{"formula": "Sr-site-substituted SrHfO₃ in the perovskite structure (4 Ba per 8 f.u.)", "case": "orthorhombic Pmm2, single special quasirandom structure, stress-free, pseudocubic axes a ≤ b ≤ c", "xc": "r2SCAN+rVV10", "remark": "not checked against measurements; includes local shifts around the defects", "average a-axis polar displacement of hafnium atoms [Å]": 0.000, "average polar displacement of Hf along b [Å]": 0.000, "mean polar off-centring of hafnium along the c axis [Å]": 0.002, "ionic polarization P_ion (nominal charges) [μC/cm²]": 0.5}
{"formula": "IGZO (InGaZnO₄)", "sg": "#10", "case": "complex formed by a H interstitial and a Zn monovacancy, cation-ordered cell, M = 1 μB at charge 0, M = 0 μB at charge -1", "xc": "DD-r2SCAN", "remark": "one charge is never the lowest (negative U)", "acceptor ionization energy (0/-) [eV]": 1.45, "(0/-) charge transition level below the CBM [eV]": 2.63}
{"formula": "bare Cu(111) versus methylated amorphous SiO2 (a model of SiOCH), with 2.8 Si-CH3 and 1.4 OH per nm²", "case": "initial uptake of bis(ethylcyclopentadienyl)ruthenium after the inhibitor benzenethiol (100 Pa; a layer with a one-molecule gap in each cell wherever it stays), precursor at 10 Pa", "xc": "transition-state theory on rev-vdW-DF2//r2SCAN+rVV10 (no better than guessing on published processes)", "remark": "this method missed its lab check on sticking probabilities; first steps on ideal surfaces, not a film's selectivity; one patch of a glass that a learned potential made; the slab may have a lower form; this approach missed its lab check on selectivity; uptake on Cu(111) may be too high; uptake on SiOCH may be too high", "log10 of the uptake selectivity for Cu(111) over SiOCH (ratio of rates) at 250 °C": -9.2}
{"formula": "bixbyite In2O3", "sg": "Ia-3", "case": "Ni on In's site, charge 0, spin 1/2, on the In site with 6 O at a mean 2.18 Å, about Ci symmetry, nucleus: O with 1 Ni at 1.96 Å and 3 In at 2.20 to 2.27 Å, 1.96 Å from the atom with the most spin, mean of 2 alike", "xc": "DD-PBE0 on HSE06 geometries", "¹⁷O isotropic hyperfine coupling constant [MHz]": -8.57, "anisotropic ¹⁷O hyperfine coupling constant b (A∥ = a + 2b) [MHz]": 4.82, "e²qQ/h for ¹⁷O [MHz]": -4.65, "Voronoi spin population of the atom [electrons]": -0.038}